Calculated properties

[PET-OMat-S (machine-learned potential)] KZnAs in P6₃mc, #186: ΔE_f = -0.40 eV/atom
[rev-vdW-DF2] TiAlC₂ in P4/mmm, #123: second-order elastic constant C13 = 126.1 GPa, second-order elastic constant C33 = 367.9 GPa, second-order elastic constant C44 = 86.51 GPa, Poisson's ratio (Hill) = 0.283, longitudinal wave velocity of the polycrystalline aggregate = 9.420 km/s, polycrystalline transverse sound velocity = 5.185 km/s